We ran r2SCAN+rVV10 on YSc2Ge6SbTe12 (C2/m) (anion: Te) and found that its energy of hydrolysis to H2Te is -0.72 eV per H₂O.